{"formula": "thermal ALD of NiAl on Al-terminated NiAl(100) from Ni(Me-amd)2, then Al(N(CH3)2)3, then H2", "case": "doses: 10 Pa for 2 s then 100 Pa for 10 s then 100 Pa for 10 s, with 5 s purges, Me-amd: N,N'-dimethylacetamidinate", "xc": "a mean-field microkinetic model on RPBE//rev-vdW-DF2 (worse than guessing on published processes)", "remark": "this model missed its lab check; growth from the precursor alone may be false; the precursor already loosens a ligand as it lands; the model has no sink for the precursor's carbon, so any that stays limits growth; saturation is unsure, as dense layers rebuild the surface; unlimited, CVD-like growth from an endless supply of gas, off the film's composition, with solid C favoured", "net Al loading per cycle at T = 100 °C [atoms/nm²]": 0.040, "net Ni loading per cycle at T = 100 °C [atoms/nm²]": 5.0, "net Al loading per cycle at T = 300 °C [atoms/nm²]": 0.00, "net Ni loading per cycle at T = 300 °C [atoms/nm²]": 87000, "net Al loading per cycle at T = 400 °C [atoms/nm²]": 18, "net Ni loading per cycle at T = 400 °C [atoms/nm²]": 130000}
{"formula": "thermal ALD of Ni2Al3 on Al-terminated Ni2Al3(10-11) from Ni(iPr-amd)2, then Al(CH3)2Cl, then H2", "case": "doses: 10 Pa for 2 s then 100 Pa for 10 s then 100 Pa for 10 s, with 5 s purges, iPr-amd: N,N'-diisopropylacetamidinate", "xc": "a mean-field microkinetic model on RPBE//rev-vdW-DF2 (worse than guessing on published processes)", "remark": "this model missed its lab check; the precursor already loosens a ligand as it lands; the model has no sink for the precursor's carbon, so any that stays limits growth; saturation is unsure, as dense layers rebuild the surface; the cycles deposit an excess of the co-reactant's metal, with solid C favoured; the co-reactant alone keeps depositing its own metal", "net Al loading per cycle at T = 400 °C [atoms/nm²]": 82, "net Ni loading per cycle at T = 400 °C [atoms/nm²]": 0.00}
{"formula": "thermal ALD of CuAl2 on Al/Cu-terminated θ-CuAl2(101) from Cu(P(CH3)3)(acac), then Al(CH3)3, then H2", "case": "doses: 10 Pa for 2 s then 100 Pa for 10 s then 100 Pa for 10 s, with 5 s purges, acac: acetylacetonate", "xc": "a mean-field microkinetic model on RPBE//rev-vdW-DF2 (worse than guessing on published processes)", "remark": "this model missed its lab check; growth from the precursor alone may be false; the precursor already loosens a ligand as it lands; the model has no sink for the precursor's carbon, so any that stays limits growth; saturation is unsure, as dense layers rebuild the surface; no growth of CuAl2, with solid C favoured; that may be false, as this functional puts deposition too far uphill; the co-reactant alone keeps depositing its own metal", "net Al loading per cycle at T = 300 °C [atoms/nm²]": 0.26, "net Cu loading per cycle at T = 300 °C [atoms/nm²]": 0.013}
{"formula": "RuAl thermal ALD on Al/Ru-terminated RuAl(110) using RuF5 followed by Al(CH3CH(CH2)CH3)3", "case": "doses: 10 Pa for 2 s then 100 Pa for 10 s, with 5 s purges", "xc": "a mean-field microkinetic model on optB88-vdW//rev-vdW-DF2 (worse than guessing on published processes)", "remark": "this model missed its lab check; no growth of RuAl, with solid AlF3 favoured; that may be false, as this functional puts deposition too far uphill", "net Al loading per cycle at T = 100 °C [atoms/nm²]": 0.00, "net Ru loading per cycle at T = 100 °C [atoms/nm²]": 0.00, "net Al loading per cycle at T = 200 °C [atoms/nm²]": 0.00, "net Ru loading per cycle at T = 200 °C [atoms/nm²]": 0.00, "net Al loading per cycle at T = 300 °C [atoms/nm²]": 0.00, "net Ru loading per cycle at T = 300 °C [atoms/nm²]": 0.00}